Simulation summary

Al_In with added H near the a-HfO2/a-In3GaZn2O8 interface, at a depth of 1.5 Å in amorphous In3GaZn2O8 from interface 1 | HISS (remark: one site in one model; shallow levels aren't counted; the passivant doesn't stay bonded at the defect; includes a wider rearrangement of the stack; its depth differs with its charge) | preferred charge state for a Fermi level at the valence band top of amorphous In3GaZn2O8: 3 e | stable charge state at the CBM of amorphous In3GaZn2O8: 1 e